Calculated properties

formula & symmetry & method & remark & formation energy from the elements [eV atom⁻¹] \\
\hline
LaGaO3 & I4/mcm & SevenNet-0 (machine-learned potential) & - & -2.70 \\
WTiLi$_2$O$_6$ & P4/mmm & r2SCAN+rVV10 & doubtful: it includes the strain energy of another functional's geometry & -2.59 \\